| compound | space group | case | method | result |
|---|---|---|---|---|
| Ba2CuO2Br | R-3m | at 300 K | r2SCAN+rVV10 | phononic part of the thermal conductivity 4.6 W/m·K; lattice thermal conductivity without isotope scattering 4.7 W/m·K; lattice thermal conductivity including grain-boundary scattering (100 nm grains) 3.4 W/m·K; phonon thermal diffusivity D_ph 3.2 mm²/s; volumetric specific heat at constant volume 1.45 MJ/(m³ K); heat-capacity-weighted anharmonic linewidth-to-frequency ratio in percent 1.9 |
| Ga₂Se₂S | Cc | - | r2SCAN | static relative permittivity 10.1 |